{"compound": "GaAl6P7", "space_group": "Cm", "system": "neutral P vacancy (site 6 of 7), 42-atom cell", "method": "DFT-LDA", "remark": "doubtful: the moment doesn't fit the electron count, so bands are partly filled on this k-mesh", "cell spin magnetic moment [Bohr magnetons]": 0.820, "maximum atom-resolved spin moment [Bohr magnetons]": 0.113}